[hybrid DFT (HSE06)] PtSbTe (P213): DOS within ~0.4 eV of E_F = 0.394 states/eV per atom
[DFT (r2SCAN)] monoclinic Al5Cu3 (C2/m, #12): a-axis lattice constant = 11.34 Å, b-axis length = 2.768 Å, c = 8.764 Å, volumetric mass density = 4.847 g/cc, avg. NN distance r_NN = 2.570 Å, conventional unit cell angle β = 125.8 °
[MACE-MPA-0+D3(BJ) (machine-learned potential)] monoclinic VMg2I6 (C2/m, #12): ΔE_f = -1.2 eV/atom
[DFT (r2SCAN)] orthorhombic Ir2SrB2 (Fddd, #70), substitutional Al impurity at the B site, 1 out of 12: a-axis lattice constant = 6.092 Å, b-axis length = 9.497 Å, c = 10.88 Å, mean dopant–neighbour distance over the 4 closest atoms = 2.352 Å, per-atom volume change ΔV/V_0 = 2.966 %
[hybrid DFT (HSE06)] monoclinic GaAg8Ca3 (Cm, #8), neutral Ga-on-Ca antisite (next to 12 Ag and 4 Ca), 36-atom supercell: DOS within ~0.4 eV of E_F = 0.349 states/eV per atom
[DFT (r2SCAN)] orthorhombic Bi2CdBa2 (Cmc2_1, #36), (100)-oriented surface, 10.0-Å-thick slab: valence band maximum below the vacuum level = 3.6 eV
[hybrid DFT (HSE06)] tetragonal Pt3Rh5 (P4/mmm, #123), (110)-oriented surface, 5.7-Å-thick slab: calculated VBM–CBM gap = 0.0 eV
[r²SCAN+rVV10] orthorhombic AgScBaS2Se (Cmcm, #63), (110)-oriented surface, 3.8-Å-thick slab: calculated VBM–CBM gap = 1.2 eV
[rVV10] monoclinic TiHfS2Se2 (Pm, #6), two-dimensional crystal, number of layers: 2: DOS within ~0.2 eV of E_F = 0.123 states/eV per atom
[DFT (r2SCAN)] rhombohedral Sr2AsCl (R-3m, #166), (11-20)-oriented surface, 4.5-Å-thick slab: electron affinity χ = 2.1 eV
[DFT (r2SCAN)] tetragonal TaGdNaKO5 (P4/nmm, #129): net magnetization = 0.8 Bohr magnetons per atom
[WC] monoclinic In2Nb5 (C2/m, #12), (100)-oriented surface, 9.9-Å-thick slab: DOS within ~0.2 eV of E_F = 0.809 states/eV per atom
[DFT (r2SCAN)] PtSi2 (Fm-3m): bulk modulus B = 169 GPa
[DFT (r2SCAN)] rhombohedral La2Ca3 (R-3m, #166), neutral vacancy on the Ca sublattice (next to 9 Ca and 3 La), Ca-rich environment, 35 atoms per supercell: E_f = 1.3 eV
[DFT (PBEsol)] monoclinic Sn2Cu3Pd4 (C2/m, #12) (remark: without LO-TO splitting): ω_max(Γ) = 204 cm-1
[hybrid DFT (HSE06)] tetragonal In2SbBi (I-42d, #122), (110)-oriented surface, 4.7-Å-thick slab (remark: doubtful: it includes the strain energy of another functional's geometry): γ_surf = 0.3 J/m2